Computed values

With r2SCAN meta-GGA, we obtain for the (110) surface of RbPd4Sb12 (#204) a specific surface energy of 0.45 J m⁻². Calculations on the (112) surface of Sr3Ta2O8 (I41/a) with r2SCAN meta-GGA yield a specific surface energy of 0.89 J m⁻². Calculations on the (20-21) surface of triazidoheptazine (C6N16) (#176) with r2SCAN meta-GGA yield a specific surface energy of 0.07 J m⁻². With r2SCAN meta-GGA, we obtain for the (001) surface of TlAg(SeO4)2 (#12) (remark: perhaps lowered by a distortion) a specific surface energy of 0.32 J m⁻². Calculations on the (011) surface of Mg3MnRh4 (#47) with r2SCAN meta-GGA yield a specific surface energy of 1.94 J m⁻². Calculations on the (110) surface of double perovskite barium nickel tungstate with r2SCAN meta-GGA yield a specific surface energy of 1.06 J m⁻². With r2SCAN meta-GGA, we obtain for the (101) surface of FeCoP (#62) a specific surface energy of 1.87 J m⁻². Calculations on the (0001) surface of Y5Ge3 (#193) with r2SCAN meta-GGA yield a specific surface energy of 1.19 J m⁻².